First-principles data

Crystal	System	Method	Remark	Surface energy per unit area [J/m²]
magnesium metasilicate post-perovskite(110) slab	5.2 Å thick	PBEsol+D3(BJ)	doubtful: it includes the strain energy of another functional's geometry	1.9